wurtzite GaN, manganese–zinc complex (MnGa–ZnGa), charge +1, spin 1, about Cs symmetry, nucleus: Ga with 4 N at 1.92 to 2.03 Å, 3.2 Å from the atom with the most spin, mean of 2 alike | DFT-HSE06 (remark: the isotropic part lacks core polarization) | isotropic hf interaction constant a of ⁶⁹Ga: 25.4 MHz | dipolar hyperfine coupling T(⁶⁹Ga) (A∥ = A_iso + 2T): 1.86 MHz